First-principles data

Within HSE06 on r2SCAN geometries, the 24 Zn atoms in amorphous InGaZnO₄ cooled from the melt at 270 K/ps (no defects, quench #7) (remark: such values missed their lab check; a learned potential made the glass) is found to have a mean size of the quadrupole coupling C_Q of ⁶⁷Zn (over all) of 19.6 MHz, a mean size of the quadrupole coupling C_Q of ⁶⁷Zn (over the 15 bonded to 4 O) of 21.9 MHz and a mean size of the quadrupole coupling C_Q of ⁶⁷Zn (over the 7 bonded to 5 O) of 14.3 MHz.

The 14 Zn atoms in In-Ga-Zn oxide (amorphous, 2:2:1 metal atomic ratio) (no defects, quench #6) was studied in LAK on r2SCAN geometries (remark: such values missed their lab check; a learned potential made the glass), where its mean size of the quadrupole coupling C_Q of ⁶⁷Zn (over all) equals 20.7 MHz, its mean size of the quadrupole coupling C_Q of ⁶⁷Zn (over the 8 bonded to 4 O) equals 20.2 MHz and its mean size of the quadrupole coupling C_Q of ⁶⁷Zn (over the 5 bonded to 5 O) equals 22.4 MHz.

The 18 Zn atoms in In-Ga-Zn oxide (amorphous, 1:2:1 metal atomic ratio) (no defects, quench #3) was studied in HSE06 on r2SCAN geometries (remark: such values missed their lab check; a learned potential made the glass), where its mean size of the quadrupole coupling C_Q of ⁶⁷Zn (over all) equals 23.1 MHz, its mean size of the quadrupole coupling C_Q of ⁶⁷Zn (over the 11 bonded to 4 O) equals 22.7 MHz and its mean size of the quadrupole coupling C_Q of ⁶⁷Zn (over the 6 bonded to 5 O) equals 19.2 MHz.

Within LAK on r2SCAN geometries, the 14 Zn atoms in In-Ga-Zn oxide (amorphous, 3:1:1 metal atomic ratio) (no defects, quench #2) (remark: such values missed their lab check; a learned potential made the glass) is found to have a mean size of the quadrupole coupling C_Q of ⁶⁷Zn (over all) of 20.3 MHz, a mean size of the quadrupole coupling C_Q of ⁶⁷Zn (over the 9 bonded to 4 O) of 20.3 MHz and a mean size of the quadrupole coupling C_Q of ⁶⁷Zn (over the 5 bonded to 5 O) of 20.2 MHz.